First-principles data

A two-dimensional crystal of PbCl2 (using the PbBr2 cell parameters) was studied in DFT-r2SCAN, where its calculated band gap equals 3.38 eV.

CsAgO (space group I4/mmm) was studied in PBEsol+D3, where its calculated band gap equals 1.41 eV.

Within DFT-PBEsol, NbTaZr2Si4 (space group Pmmm) (on the lattice of NbTaV2Si4) is found to have a calculated band gap of 0.00 eV.

Within DFT (LDA), Co3NiSi8 (space group I4/mmm, #139) is found to have a calculated band gap of 0.00 eV.

Within DFT-PBEsol, BAlAsSb (space group P3m1, #156) is found to have a calculated band gap of 0.52 eV.

Mn3RhN (space group Pm-3m) (at 6 GPa) was studied in DFT (LDA), where its calculated band gap equals 0.00 eV.

Within RPBE+D3, Cu2InGaS4 (space group I-4, #82) is found to have a calculated band gap of 0.55 eV.

Sc3InGa2N6 (space group P3m1, #156) (-3.6% biaxial strain parallel to (0001)) was studied in DFT-PBEsol, where its calculated band gap equals 0.68 eV.